crystal; space group; case; theory; remark; density of states within about 0.4 eV of the Fermi level [states/eV per atom]
hexagonal Hf3Zr3GaBi2; #189; neutral Hf antisite on the Zr site (HfZr), 27-atom cell; HSEsol; -; 0.300
tetragonal Nb4N5; #87; N-site O (ON) (5-fold site), 1 in 20; DFT (PBEsol); -; 0.256
orthorhombic YRhAuAg; #47; Au-site Pt (PtAu), 1 in 8; DFT (r2SCAN); doubtful; 0.139
BaAu3Si; I4mm; Li substituting for Au (9-fold site), 1 in 15; DFT (PBEsol); -; 0.413
tetragonal MgTa2Pd9; #123; Ta-site Nb (NbTa), 1 in 8; DFT (r2SCAN); -; 0.477
trigonal Zr6RuBi2; #157; Zr-site Ta (TaZr) (13-fold site), 1 in 18; rev-vdW-DF2; -; 0.918
triclinic LaAu9Zn3; #2; neutral Au self-interstitial (Au_{i}), 26-atom cell; DFT (r2SCAN); -; 0.319
V2Ir3Al; P4/mmm; Cd substituting for Al, 1 in 4; hybrid DFT (HSE06); -; 0.620